First-principles data

With DFT (PBEsol), we obtain for TiMoSiC3 (P3m1) a lowest zone-centre optic mode frequency (negative when imaginary) of 69.32 1/cm.